Calculated properties

Task: estimate the RPBE ΔSCF on r²SCAN+rVV10 geometries result for a surface Ti atom (bonded to H and 7 Si, and to C and Al of the adsorbate; 0.1 Å above the adsorbate-free surface's top heavy atom) beside intact adsorbed AlMe3 on bare TiSi₂ (001) substrate (C54 phase) (areal coverage of 0.64 per square nanometer) (remark: its lab check passed, but had no case like this; the thin slab distorts; the surface is metastable, as it has a lower form; a bond of the surface opens).
Answer: Ti 2p3/2 core-level shift with respect to the substrate line 0.51 eV

Q: What does RPBE ΔSCF on r²SCAN+rVV10 geometries give for a surface Ti atom (bonded to 5 N, and to O of the adsorbate; 0.1 Å below the adsorbate-free surface's top heavy atom) beside intact adsorbed H2O2 on pristine TiN(100) (areal coverage of 0.86 per square nanometer) (remark: its lab check passed, but had no case like this; at best metastable, as a reacted form is lower)?
A: The Ti 2p3/2 core-level shift with respect to the substrate line is 0.08 eV.